Computed values

Compound & Space group & Method & Remark & Result \\
\hline
ZrWMo & Imma & r2SCAN & - & magnetic moment per atom 0.00 μ_B/atom \\
Heusler DyAg₂In & - & r²SCAN, with faces that a learned potential relaxed and DFT didn't & - & formation energy of a 5 nm nanoparticle from MLIP-relaxed slabs (no DFT relaxation) -0.208 eV atom⁻¹ \\
Mg₂Ni₂Ta₂O₉ & P3̄c1 & r²SCAN+U+rVV10 & - & computed energy gap 3.98 eV \\
Al₂TeSe & P6̄m2 & r²SCAN+rVV10 & - & shear modulus G 17 GPa; E-modulus 43 GPa \\
CuInAl₄S₈(112̄0) & R3m & r2SCAN & - & surface energy 0.55 J/m² \\
Fe₁₁Ru₅(210) & P4/mmm & r2SCAN & - & surface energy 2.72 J/m² \\
P₂Te₂O₉ & Cc & the study of doping limits (r²SCAN, against HSE06's band edges) & - & p-type dopability limit above the valence band edge 1.07 eV \\
rhombohedral samarium oxyfluoride & - & r2SCAN & 4f moments left out & magnetic moment per atom 0.00 μ_B/atom \\